Computed values

cubic CoNi3Si8 (space group Pm-3m) by r²SCAN => net magnetic moment μ 0.00 Bohr magnetons per atom
rhombohedral CaMg3AlO4N (space group R3m) by HSE => calculated E_g (direct) 4.51 eV
orthorhombic BaAgCuSe2 (space group Pnma), (410) slab, slab: large by the study of adsorption in HSE06 (starting from r2SCAN's structures) => CO adsorption energy (HSE06) -0.49 eV
triclinic Pb15RhS32 (space group P1), (101) slab by r²SCAN => E_surf 0.30 J/m²